According to r2SCAN, Ti3FeRu4 (P4/mmm, tetragonal) has a formation energy of -0.62 eV/atom.
At the r2SCAN+rVV10 level, CsTc3Se4Br2 (P21/c, monoclinic) shows a formation energy of -0.94 eV/atom.